Calculated properties

When an O atom (bonded to 3 In; to 4 In without the defect; 1.80 Å from the defect) at interstitial H (charge -1; as a hydroxyl; nearest metals In at 2.6 Å, In at 2.6 Å, In at 2.8 Å, In at 2.9 Å and Zn at 2.9 Å) in In-Ga-Zn oxide (amorphous, 10:1:1 metal atomic ratio) is calculated with r2SCAN meta-GGA (remark: not checked against measurements; a learned potential made the glass; metals trap two of the electrons, and in HSE06 such forms are almost never as stable as charge +1; includes a lasting rearrangement of the glass; without the cell's charged background, about 0.2 eV higher per unit of positive charge; with the core hole its sign may differ), the initial-state O 1s core-level shift (CLS) from the mean O binding energy in the defect-free film is -0.20 eV and the defect-induced initial-state shift in the O 1s binding energy of the same atom is -0.41 eV.

When an ordered monolayer of the thiol C11H25NS (R-SH → RS* + ½ H2, R = 11-aminoundecyl) on bare Al(111) (4.15 molecules per nm², 2 per cell) is calculated with optB88-vdW on rev-vdW-DF2 geometries (remark: not checked against measurements; a thicker slab binds a little more weakly), the per-molecule reaction energy ΔE$_{r}$ (from the uncoated surface and gaseous reactant, ΔE$_{r}$ < 0 favorable) is -2.56 eV.

We ran r2SCAN meta-GGA on Sn lattice diffusion in bcc Mo (remark: this method missed its lab check) and found that its excess energy of Sn on a substitutional site over the most favorable Sn configuration there is 0.00 eV and its energy of the Sn_Mo–v_Mo pair above the most favourable Sn configuration there is 2.40 eV.

We ran HISS on the F-decorated V_O near the interface between the (001) face of monoclinic HfO$_{2}$ and amorphous SiO$_{2}$ (depth in a-SiO$_{2}$ = 0.6 Å, relative to interface 1) (remark: one site in one model; includes a wider rearrangement of the stack; its depth differs with its charge; not checked against measurements) and found that its dissociation energy for release of a free F atom, defect charge q = -1 in both initial and final states is 5.62 eV and its binding energy (positive if bound) relative to a free F atom (Fermi level at the CBM of monoclinic HfO2) is 5.62 eV.

When the first transition state in the aqueous cleavage of the Si-H bond of Si(SiH3)(SnH3)(OH)-H (a cluster model of SiGeSn) by HF2⁻ (3 further explicit waters, etchant at 1 mol/L, associative path; at this point: Si-F forms) is calculated with ωB97M-V/SMD//B3LYP-D4, the WBI of the Si–H bond to the leaving group is 0.88, the net atomic charge of the silicon centre from intrinsic atomic orbitals is 0.73 e, the IAO charge on the leaving H is -0.18 e and the Wiberg index of the developing Si···F bond is 0.20.

We ran r2SCAN+rVV10//rev-vdW-DF2 on the reaction Co(Me-amd)2(g) + SiHCl3(g) → CoSi(s) + 2 CH3NCNCH3(g) + C2H4(g) + 3 HCl(g) (Me-amd: N,N'-dimethylacetamidinate) (remark: this method missed its lab check, putting depositions too far uphill) and found that its Gibbs free energy change at 400 °C for gaseous reactants and products each at 1 bar is -0.16 eV.

When the band of the twist of CH2 bonded to C and N (mixed with the rock of CH3 bonded to C; wag of CH2 bonded to C and N; 6 modes per cell) at the reacting site after the step O-H* + Hf(NEt2)4 → O-Hf(NEt2)3* + HNEt2 on α-cristobalite SiO2(101) with 4.9 single silanols per nm² (1.6 nm² cell) is calculated with r2SCAN+rVV10 (remark: the product may have lower forms), the fraction of the band's vibrational character from the assigned motion is 65 %.

We ran LAK on r2SCAN geometries on an In atom (bonded to 5 O; 3.20 Å from the defect) at an O vacancy (charge 0; the missing O was bonded to 3 In and 1 Zn; nearest metals In at 1.9 Å, Zn at 1.9 Å, In at 2.1 Å, In at 3.2 Å and Zn at 3.5 Å) in In-Ga-Zn oxide (amorphous, 3:2:1 metal atomic ratio) (remark: such values missed their lab check, which had only other elements; a learned potential made the glass; it may ionize in a larger cell) and found that its ¹¹⁵In quadrupole coupling C_Q (eQV_zz/h) is 316 MHz.

We ran PBEsol + non-self-consistent spin-orbit coupling on rescaled r2SCAN geometries on OsSi [Pm-3m] (remark: not checked against measurements) and found that its area-normalised bulk conductance in the ballistic limit ([1$\bar{2}$1] direction, 300 K) is 0.343 ×10¹⁵ S/m².

We ran RPBE//rev-vdW-DF2 on the reaction SiH2Cl2* → SiH2Cl* + Cl* on Si-terminated Mo3Si(110) precovered with 7.4 Br per nm² (1.35 nm² cell) (remark: it binds differently on the clean surface) and found that its TS energy shift, covered minus clean surface, gas-referenced is 3.98 eV.

When a Cl–C defect pair ($\mathrm{Cl_{C}}$–$\mathrm{C_{Si}}$) in 4H-SiC (hexagonal (h) C site and quasicubic (k) Si site, spin moment 0 μB (q = +3) and 1 μB (q = +2), metastable at q = +2) is calculated with r2SCAN + one-dimensional multiphonon theory with HSE06 coupling (remark: from an extrapolated curve; other routes probably dominate; such values missed their lab check badly, and real capture can be far faster), the direct NMP electron capture cross section, 300 K, charge state +3 is 3.7e-24 cm².

When the etch step CF3(g) → CF3 (on the site's neighbour Si), with none of the surface's bonds parted (the first reaction of CF3• near the Si-Si back bond of (*Si)2(*SiF)SiF) on F-Si(100) surface (2×1, 1 F on each dimer atom) (computational cell spanning 1.18 nm² in the surface plane) is calculated with r2SCAN+rVV10 (remark: not checked against measurements), the ΔE$_{ads}$ prior to reaction (< 0 when bound) is -0.30 eV and the reaction energy from separated reactants to product is -0.27 eV.

When the (30$\bar{3}$1) symmetric tilt grain boundary about the [1$\bar{2}$10] axis in hcp Ti is calculated with r2SCAN meta-GGA, the minimum Ti-Ti distance is 2.53 Å.

We ran r2SCAN meta-GGA on a C–Si defect pair ($\mathrm{C_{i}}$–$\mathrm{Si_{C}}$) in cubic diamond (C) (ground-state configuration in each charge state) and found that its ΔV$_{rel}$ (q = -2, E$_{F}$ = E$_{V}$) is 19.6 Å3, its relaxation volume of the defect with charge -2, electron chemical potential at the CBM is 18.0 Å3, its minimum dE_f/dε over defect orientations for biaxial tensile strain in the (001) plane, q = -2, E$_{F}$ at the VBM is -1236 meV/%, its biaxial strain coefficient of the defect formation energy ((001) plane, tensile positive), highest value over all orientations, charge state -2, Fermi energy at the valence-band edge is -484 meV/%, its strain derivative of the defect formation energy for uniaxial stress along [110] (tensile strain positive), charge state -2, E$_{F}$ at the VBM, minimum over defect orientations is -687 meV/% and its max. dE_f/dε over orientations (uniaxial stress ∥ [110], tensile ε > 0, q = -2, E$_{F}$ = E$_{VBM}$) is -191 meV/%.

We ran DFT-LDA on an uncharged 180° domain wall in an SnS-type monolayer of Sn2SeTe (Sn and Se above, Sn and Te below) (started on a row with an upper metal, two walls per 6 cells) (remark: not checked against measurements; the walls overlap; the wall may be at a saddle, and functionals differ widely) and found that its wall line energy γ$_{DW}$ (negative values indicate a preference for stripes) is 6.70 meV/Å and its maximum polar displacement between domain walls normalized to the single-domain value is 0.34.

When the gas-phase dissociation TeCl(NiPr2) → Te(NiPr2) + Cl is calculated with PBE0-D3(BJ)//ωB97X-D3(BJ) (remark: not checked against measurements), the BDE at 0 K is 2.74 eV.

When the band of the bend of OH bonded to two Hf (the lower in wavenumber of 2 such; 3 modes per cell) at the reacting site before the step O-H* + TaCl5 → O-TaCl4* + HCl on hydroxylated m-HfO$_{2}$($\bar{1}$11) with 2.3 terminal and 2.3 bridging OH groups per nm² (cell covering 1.3 square nanometres) is calculated with rev-vdW-DF2 (remark: such values missed their lab check in r2SCAN+rVV10), the harmonic band position averaged over modes with intensities as weights is 936 cm-1.

We ran G0W0@ωB97X-D3(BJ)//ωB97X-D3(BJ) on gaseous SiOCl (name: chlorooxosilicon) (remark: not checked against measurements) and found that its binding energy of occupied level 7 counted down from the HOMO, degenerate levels counted once is 13.8 eV, its binding energy of occupied level 8 counted down from the HOMO, degenerate levels counted once is 14.2 eV, its binding energy of occupied level 9 counted down from the HOMO, degenerate levels counted once is 16.6 eV, its binding energy of occupied level 10 counted down from the HOMO, degenerate levels counted once is 17.2 eV, its binding energy of occupied level 11 counted down from the HOMO, degenerate levels counted once is 26.5 eV and its binding energy of occupied level 12 counted down from the HOMO, degenerate levels counted once is 28.9 eV.

When hexagonal Hf [P6$_{3}$/mmc] (under [2$\bar{1}$$\bar{1}$0] uniaxial tensile stress) is calculated with r2SCAN meta-GGA, the strain perpendicular to both the pulling direction and [0001] at 8.1% axial extension is -3.1 %, the strain perpendicular to both the pulling direction and [0001] at 8.8% axial extension is -3.4 % and the strain perpendicular to both the pulling direction and [0001] at 10% axial extension is -4.0 %.

When a Bi monomer on Pd(111) is calculated with DFT (PBEsol), the adatom–Pd bond length (shortest) at the most stable site is 2.60 Å, the z$_{ad}$ − z$_{top}$(clean) at the lowest-energy site is 2.02 Å, the net Bader charge at the lowest-energy adsorption site is 0.62 e, the absolute value of the Hirshfeld-projected spin moment on the adatom, most stable site is 0.00 μ_B and the hcp-hollow energy minus fcc-hollow energy is -0.021 eV.

We ran r2SCAN meta-GGA on Zr incorporated on the Ga sublattice ($\mathrm{Zr_{Ga}}$) in zincblende GaP (μ$_{tot}$(q = 0) = 1 μB, μ$_{tot}$(q = -1) = 2 μB) (remark: such values missed their lab check) and found that its emission FWHM at 0 K for electron capture in charge state 0 is 0.10 eV and its emission linewidth at 0 K for hole capture by the -1 charge state is 0.11 eV.

When a vacuum-separated ZrO$_{2}$ (101) slab containing 6 cation planes and constructed from the tetragonal structure (space group P42/nmc) (indexed on a 3.6 × 3.6 × 5.2 Å cell, 2 H$_{2}$O adsorbed on each face, 2 Gd substituting for Zr and 1 O vacancy per 45 Å² cell, dopants in the central layers) is calculated with r2SCAN+rVV10 (remark: not checked against measurements; sensitive to the arrangement of H), the size of the change in the vacuum-level discontinuity caused by doping is 0.38 eV.

When an ordered monolayer of the thiol C12H10S (R-SH → RS* + H*, R = biphenyl-4-yl, H* on a surface anion) on bare AlN(10-10) is calculated with optB88-vdW on rev-vdW-DF2 geometries (remark: this kind of calculation missed its lab check), the optimal packing density among 2.59, 3.24 and 4.32 (lowest energy per molecule) is 3.24 molecules/nm².

We ran detailed balance with unit sticking on r2SCAN+rVV10//rev-vdW-DF2 on Al(CH3CH(CH2)CH3)I2 adsorbed on Al/Cu-terminated θ-CuAl2(101) (remark: the same calculation in rev-vdW-DF2 missed its lab check on binding energies; some starts fell apart, so it may be short-lived) and found that its log10 of the desorption rate constant in s⁻¹ at 200 °C is -4.6, its log10 of the desorption rate constant in s⁻¹ at 300 °C is -0.7 and its log10 of the desorption rate constant in s⁻¹ at 400 °C is 2.0.